Calculated properties

crystal & space group & case & method & remark & result \\
\hline
monoclinic HfO2 & P21/c & C on O's site next to a vacancy of O, charge +1, spin 1/2, on the O site with 4 Hf at a mean 2.20 Å and the O site with 3 Hf at a mean 2.08 Å, about C1 symmetry, nucleus: O with 4 Hf at 2.14 to 2.26 Å, 2.59 Å from the atom with the most spin & DD-PBE0 on HSE06 geometries & this charge is never the stable one & ¹⁷O isotropic hyperfine coupling constant -27.8 MHz; anisotropic ¹⁷O hyperfine coupling constant b (A∥ = a + 2b) -9.86 MHz; ¹⁷O C$_{Q}$ 0.88 MHz; Voronoi atomic spin population ρ 0.064 electrons \\
tetragonal ZrO$_{2}$ (P42/nmc) whose cation sites are 3.12% Al and 3.12% Ga and whose O sites are 1.56% vacant for charge compensation & - & unstressed, disorder represented by a single Zr$_{30}$AlGaO$_{63}$ quasirandom cell & r²SCAN+rVV10 & - & CN_eff(Al) 4.0; average first-shell bond length of Al 1.822 Å; CN_eff(Zr) 6.5; average first-shell bond length of Zr 2.145 Å; CN_eff(Ga) 4.0; average first-shell bond length of Ga 1.898 Å \\
low-density amorphous InGaZnO$_{4}$ (4.75 g/cm³) & - & O atom (bonded to 2 In and 1 Ga; 3.57 Å from the defect) at an O vacancy (charge 0; the missing O was bonded to 3 In; nearest metals In at 1.8 Å, In at 1.9 Å, In at 2.3 Å, Ga at 3.2 Å and Zn at 3.6 Å) & HSE06 on r²SCAN geometries & such values missed their lab check; a learned potential made the glass & NQCC C_Q for ¹⁷O 5.44 MHz \\
H abstraction from N$_{2}$H$_{4}$* by Me-amd* yielding NH$_{2}$NH* and HMe-amd* on the (111) surface of nickel & - & HMe-amd: N,N'-dimethylacetamidine, Me-amd: N,N'-dimethylacetamidinate & harmonic transition-state theory on RPBE//rev-vdW-DF2 & - & base-10 logarithm of the per-site forward rate constant in s⁻¹ at 200 °C and unit coverages 1.8; base-10 logarithm of the per-site forward rate constant in s⁻¹ at 300 °C and unit coverages 3.4; base-10 logarithm of the per-site forward rate constant in s⁻¹ at 400 °C and unit coverages 4.6; log₁₀(k_−1/s⁻¹), reverse step, per site with θ = 1 for each reacting adsorbate, T = 300 °C 6.1 \\
dissociation of CoF(NH$_{2}$) into Co(NH$_{2}$) and F in the gas phase & - & - & B2GP-PLYP-D3(BJ)//ωB97X-D3(BJ) & not checked against measurements & BDE at 0 K 5.64 eV \\
amorphous gallium zinc oxide (1:5 Ga:Zn) with one O replaced by N & - & averaged across sites & DFT-r2SCAN & a learned potential made the glass; not checked against measurements, and a related check on crystals missed; a single hole may be bound too weakly & (+1/0) thermodynamic transition level below the conduction band edge 1.14 eV; (0/−1) thermodynamic transition level below the conduction band edge 0.55 eV; (+1/0) thermodynamic transition level above the valence band edge 0.19 eV; (0/−1) thermodynamic transition level above the valence band edge 0.78 eV \\
amorphous SiO$_{2}$ surface bearing 4.1 OH groups per nm² & - & reaction O-[C6H15Si]* + HfCp(NMe2)3 → O-Hf(C5H5)(NMe2)2* + [C6H15Si]NMe2 (HfCp(NMe2)3 = (cyclopentadienyl)tris(dimethylamido)hafnium) at a full inhibitor layer of butyl(dimethylamino)dimethylsilane (bound by SiMe2(nBu)(NMe2) + H* → SiC6H15* + C2H7N; 2.1 per nm²), less one molecule per cell,, 1.45 nm² slab cell, gas phase at 10 Pa & transition-state theory on HSE06-D3(BJ)//r²SCAN+rVV10 & not checked against measurements; from a constrained structure, not a true saddle; one patch of a glass that a learned potential made; the separated products may be too high; the slab has a lower form; with estimated vibrations & log10 of the net rate per site in s⁻¹ at 150 °C, for this reaction in the absence of competing ones -15.4; log10 of the net rate per site in s⁻¹ at 250 °C, for this reaction in the absence of competing ones -13.1; log10 of the net rate per site in s⁻¹ at 350 °C, for this reaction in the absence of competing ones -11.6 \\
Rh(CH$_{2}$CHCH$_{2}$)$_{2}$(CH$_{2}$CCH$_{2}$) on Si-terminated RhSi(011) (MnP prototype, axes b < a < c) & - & - & optB88-vdW//rev-vdW-DF2 & the same calculation in rev-vdW-DF2 missed its lab check & E$_{form}$ (ref. Rh(s), CH$_{4}$(g), H$_{2}$(g)) 8.06 eV \\
Ru(0001)-(1×1)-H with H in all fcc hollows & - & C atom (bonded to H and 2 C, and to 2 Ru of the surface) of intact adsorbed 3-hexyne, surface concentration Γ = 0.99 nm⁻² & r²SCAN ΔSCF on r²SCAN+rVV10 geometries & not checked against measurements; at best metastable, as a reacted form is lower; a bond of the surface opens & core-level C 1s binding-energy shift (relative to C bonded to 2 C in gaseous hexyne, after adding the adsorbate-free surface's work function) -0.66 eV; initial-state part of the C 1s shift (relative to C bonded to 2 C in gaseous hexyne, after adding the adsorbate-free surface's work function) 2.60 eV; final-state (screening) part of the C 1s shift (relative to C bonded to 2 C in gaseous hexyne, after adding the adsorbate-free surface's work function) -3.26 eV \\
a-InGaZnO (In:Ga:Zn = 1:1:4) & - & O atom (bonded to 4 Zn; 2.63 Å from the defect) at an O vacancy holding two H (charge 0; as two H on metals; the missing O was bonded to 1 In and 3 Zn; nearest metals Zn at 1.9 Å, Zn at 2.1 Å, Zn at 2.3 Å, In at 2.6 Å and Zn at 3.1 Å) & DFT-r2SCAN & not checked against measurements; a learned potential made the glass; with the core hole its sign may differ & initial-state O 1s core-level binding energy shift relative to the O average in the defect-free film -0.01 eV; O 1s BE shift (initial state only, same atom, defective minus pristine) -0.13 eV \\
AlMe2Cl adsorbed on InP(100)-(2×2), ending in P dimers with one H each & - & not dissociated, surface concentration 0.72E14 cm-2 & RPBE-D3//r²SCAN+rVV10 & not checked against measurements; at best metastable, as a reacted form is lower in r2SCAN+rVV10 & E$_{ads}$ (vs. ½ [AlMe2Cl]2) -0.69 eV \\
RuSb & Pnma, No. 62 & (011)-oriented single crystal, current in the (011) plane at 90° to [100], completely diffuse boundary scattering at the surfaces & r²SCAN + a Boltzmann size-effect model & not checked against measurements; its bulk resistivity comes from a calculation that missed its lab check & thin-film resistivity at 295 K and 5 nm thickness 79.2 micro-ohm cm; thin-film resistivity at 295 K and 10 nm thickness 70.4 micro-ohm cm; thin-film resistivity at 295 K and 20 nm thickness 66.3 micro-ohm cm \\
bixbyite In2O3 & Ia-3 & S on O's site & DD-RSH-CAM & - & minimum S–O interatomic distance in charge state +6 1.48 Å; distance of the S atom from the lattice site, charge +6 1.94 Å; minimum S–O interatomic distance in charge state +4 1.56 Å; distance of the S atom from the lattice site, charge +4 1.91 Å; minimum S–O interatomic distance in charge state +2 1.63 Å; distance of the S atom from the lattice site, charge +2 0.98 Å \\
amorphous indium zinc oxide with an atomic In:Zn ratio of 1:1 & - & In atom (with a share of the trapped electrons; neighbours O at 2.16, 2.21 and 2.26 Å; nearest metal Zn at 2.74 Å; 2.02 Å from the defect) at an O vacancy (charge 0; the missing O was bonded to 3 In and 1 Zn; nearest metals Zn at 1.8 Å, In at 2.0 Å, In at 2.5 Å, In at 2.7 Å and Zn at 2.8 Å) & DFT-r2SCAN & not checked against measurements; a learned potential made the glass; with the core hole its sign may differ & initial-state In 1s core-level binding energy shift relative to the In average in the defect-free film 0.31 eV; In 1s BE shift (initial state only, same atom, defective minus pristine) 0.20 eV \\
gas-phase reaction SiCl3(CH2CH2CH3) + B(OH)(OSiH3)2 → SiCl2(CH2CH2CH3)(OB(OSiH3)2) + HCl & - & second reactant: a molecular model of boron's hydroxyl; surface modeled: silica & PW6B95-D3(BJ)//ωB97X-D3(BJ) & not checked against measurements & reaction enthalpy ΔH$_{r}$ (298 K) -17.8 kJ/mol \\
gas-phase reaction SiCl3(CH2CH2CH3) + Si(CH3)(OSiH3)3 → SiCl2(CH3)(CH2CH2CH3) + SiCl(OSiH3)3 & - & second reactant: a molecular model of a methyl; surface modeled: a low-k organosilicate & transition-state theory with Eckart tunneling on r²SCAN-D4//ωB97X-D3(BJ) & not checked against measurements & log₁₀ of the rate coefficient in cm³ molecule⁻¹ s⁻¹ at 100 °C in the high-pressure limit -55.6; log₁₀ of the rate coefficient in cm³ molecule⁻¹ s⁻¹ at 200 °C in the high-pressure limit -47.5; log₁₀ of the rate coefficient in cm³ molecule⁻¹ s⁻¹ at 300 °C in the high-pressure limit -42.2; log₁₀ of the rate coefficient in cm³ molecule⁻¹ s⁻¹ at 400 °C in the high-pressure limit -38.4 \\
the aqueous cleavage of the Si-Si bond of Si(OH)3-SiH3 (a cluster model of silicon) by H2F3⁻ & - & 3 further explicit waters, etchant at 1 mol/L, associative path & ωB97M-V/SMD//B3LYP-D4 & this method missed its lab check & ΔG of the reactant complex vs. separated reactants (25 °C) 10.2 kJ/mol; G(TS1) − G(separated reactants) for Si–F formation at 25 °C 50.9 kJ/mol; free energy ΔG of the reaction intermediate referenced to infinitely separated reactants (adduct, 25 °C) 33.2 kJ/mol; ΔG(TS2) vs. separated reactants (Si–Si cleavage, 4 H transfers, 25 °C) 50.4 kJ/mol; ΔG of the product complex vs. separated reactants (25 °C) -128.1 kJ/mol \\
amorphous Al$_{2}$O$_{3}$ surface bearing 7.2 OH groups per nm² & - & full inhibitor layer of benzotriazole (bound by benzotriazole + OH* → C6H4N3* + H2O), 1.11 nm² periodic slab, molecular surface concentration 3.6 nm⁻² & r²SCAN+rVV10 & this method missed its lab check on layers' densities and losses; one patch of a glass that a learned potential made; the slab has a lower form & total reaction energy of the layer divided by its number of molecules -0.47 eV; reaction energy for reinstating the most weakly bound molecule in the layer -0.17 eV \\
diamond cubic Si & Fd$\bar{3}$m, No. 227 & substitutional zinc ($\mathrm{Zn_{Si}}$), N$_{defect}$ = 1e20 cm^-3, charge state -2, free-carrier scattering omitted & PBEsol (partly with r²SCAN force constants) + T-matrix and Boltzmann transport & the same calculation in r2SCAN missed its lab check on dopants that give free carriers & thermal conductivity (lattice part, 200 K) 114 W/(m K); thermal conductivity (lattice part, 400 K) 56.8 W/(m K); thermal conductivity (lattice part, 600 K) 38.6 W/(m K) \\
amorphous In-Ga-Zn oxide (In:Ga:Zn = 2:2:1) & - & O atom (bonded to 2 In and 1 Ga at 1.85 to 2.14 Å), defect-free, quenched sample 7 & DFT-r2SCAN & such values missed their lab check; a learned potential made the glass & NQCC C_Q for ¹⁷O 6.24 MHz; quadrupolar asymmetry 0.21 \\
H$_{3}$O⁺-mediated In–O bond hydrolysis in InF$_{2}$(H$_{2}$O)–OIn(OH)$_{2}$(H$_{2}$O) (In$_{2}$O$_{3}$ cluster model) in aqueous solution & - & hydrolytic pathway, 1 M etchant, 3 added explicit waters & LC-ωPBE-D3(BJ)/SMD//B3LYP-D4 & this method missed its lab check; includes the metal's uptake of water; the metal may hold too few waters; forms with a further bridge, which can be much lower, were left out & ΔG of the reactant complex vs. separated reactants (25 °C) -81.8 kJ/mol; activation free energy ΔG‡ for breaking the In-O bond at 25 °C (referenced to infinitely separated reactants) -32.6 kJ/mol; ΔG of the product complex vs. separated reactants (25 °C) -45.6 kJ/mol \\
Mo & Im$\bar{3}$m, No. 229 & isolated 2.28 nm thick (111) slab, 25-layer slab & PBEsol + non-self-consistent spin-orbit coupling on rescaled r²SCAN geometries & - & electronic density of states at the Fermi energy, N(E$_{F}$) 0.687 states/(eV atom) \\
gas-phase dissociative ionization e⁻ + MoCp2 → MoCp⁺ + Cp + 2 e⁻ & - & - & PBE0-D3(BJ)//ωB97X-D3(BJ) & not checked against measurements & E$_{th}$ (thermochemical, 0 K) 11.10 eV \\
removal of a neutral NH$_{2}$ fragment from TiCl$_{2}$(NH$_{2}$)$_{2}$⁺ in vacuum to leave TiCl$_{2}$(NH$_{2}$)⁺ & - & - & ωB97M-V//ωB97X-D3(BJ) & not checked against measurements & 0 K dissociation energy 2.33 eV \\